Simulation summary

- Ru(0001) with one hcp-bound O atom per four top-layer Ru atoms (2×2 periodicity), surface O atom (bonded to 3 Ru, and to Hf of the adsorbate; 0.5 Å above the adsorbate-free surface's top heavy atom) beside the adsorbed product of the step HfCl4 → HfCl3* + Cl*, θ = 0.99 nm⁻²: r2SCAN on r2SCAN+rVV10 geometries (remark: the product may have lower forms) net Bader charge of the oxygen atom in the ground state -1.07 e, Bader charge of O with the core hole (hole charge included) -0.73 e
- baddeleyite-type HfO2, (Si_Hf–H_i) defect complex, charge -1, atom: O with 3 Hf at 2.06 to 2.11 Å, 2.0 Å from the defect: r2SCAN net Bader charge on O in the ground state -1.28 e, defect-induced change in the Bader charge on oxygen 0.07 e
- RhSi (Pnma), interstitial O, another low site, O next to 1 Si and 3 Rh, 1.20 Å from the nearest ideal Si site: r2SCAN partial charge on oxygen from Bader analysis -1.32 e, V_Bader(O) 9.5 Å3
- OH-terminated α-cristobalite SiO2(101) bearing 4.9 single Si–OH groups per square nanometer, O atom (in C6H14O3V; bonded to V; accepting an H bond from O) of the adsorbed product of the step O-H* + VO(OiPr)3 → O-VO(OiPr)2* + iPrOH, θ = 0.61 nm⁻²: r2SCAN on r2SCAN+rVV10 geometries (remark: the product may have lower forms) net Bader charge of the oxygen atom in the ground state -0.79 e, Bader charge of O with the core hole (hole charge included) -0.51 e, Bader electron gain ΔN of the adsorbate in response to core ionization (overestimates the transferred charge) 0.22
- SiC (No. 216), O_Si at the (111) extrinsic stacking fault, q = 0: r2SCAN net atomic charge of O from Bader analysis, site nearest the fault plane -0.85 e, d_NN(O), site closest to fault plane 1.55 Å, Bader charge on O in the bulk-like region far from the fault -0.85 e, shortest interatomic distance to O at a site far from the fault 1.551 Å, defect relaxation volume away from the fault, in the bulk-like region 1.1 Å3
- clean W(110), O atom (bonded to H and C, and to W of the surface) of intact adsorbed EtCOOH, θ = 0.88 nm⁻²: r2SCAN on r2SCAN+rVV10 geometries net Bader charge of the oxygen atom in the ground state -1.19 e, Bader charge of O with the core hole (hole charge included) -0.84 e, Bader electron gain ΔN of the adsorbate in response to core ionization (overestimates the transferred charge) 0.54
- HfZrO4 (No. 7), (Si_Hf–H_i) defect complex, polar orthorhombic phase, Hf and Zr in alternate (001) planes, charge -1, atom: O with 1 Hf at 2.07 Å and 2 Zr at 2.07 to 2.15 Å, 2.2 Å from the defect: r2SCAN net Bader charge on O in the ground state -1.30 e, defect-induced change in the Bader charge on oxygen 0.04 e
- β-Ga2O3, (Al_Ga–Ga_i) defect complex, +3 charge state, on the gallium site with 4 oxygen neighbors between 1.84 and 1.87 Å: r2SCAN mean Bader charge per atom for 2 O atoms lying 3.1 Å from the defect center -1.37 e, Bader charge on a single O atom at 3.3 Å from the defect centre -1.41 e, Bader charge on a single Ga atom at 3.5 Å from the defect centre 1.94 e, mean Bader charge per atom for 2 Ga atoms lying 3.6 Å from the defect center 1.99 e, Bader charge on a single Ga atom at 3.9 Å from the defect centre 1.87 e, mean Bader charge per atom for 2 O atoms lying 3.9 Å from the defect center -1.29 e